Simulation summary

[DD-r2SCAN] monoclinic HfO2 (P21/c), Al on Hf's site next to N on O's site, in its lowest form at each charge (remark: the pair may not be bound; not checked against measurements): lowest of the three principal elastic dipole components, charge -2, Fermi level pinned to the VBM (positive = lattice dilation) = -13.4 eV, intermediate principal value of the elastic dipole tensor (positive = expansive) for charge state -2, Fermi level at the VBM = 0.6 eV, maximum eigenvalue of the elastic dipole tensor Pij for q = -2 and EF = E_VBM (positive = expansive) = 6.6 eV
[HSE06] monoclinic (P21/c) HfO2 with Y on 12.5% and Ce on 6.25% of cation sites and compensating vacancies on 3.12% of O sites, fully relaxed, single Hf26Y4Ce2O62 SQS (remark: not checked against measurements): average ion-clamped dielectric constant ε∞ = 4.20
[rev-vdW-DF2] CH3F(ads) on Mo(111): ΔZPVE on adsorption = 0.02 eV, net Bader charge of the adsorbate = -0.05 e, adsorbate-induced work function change, one adsorbate per 1.2 nm² = -0.51 eV, highest harmonic vibrational frequency of the adsorbate = 3071 cm^-1
[rev-vdW-DF2] reaction 31 Ni(tmeda)Cl2(g) + 6 Si2Cl6(g) + 49 H2(g) → Ni31Si12(s) + 31 tmeda(g) + 98 HCl(g), tmeda: tetramethylethylenediamine (remark: this method missed its lab check, putting depositions too far uphill): electronic energy change of the reaction, ΔE = 25.35 eV, ΔrG at 200 °C, pi = 1 bar for every gas = -14.51 eV, ΔrG at 300 °C, pi = 1 bar for every gas = -22.14 eV, ΔrG at 400 °C, pi = 1 bar for every gas = -29.69 eV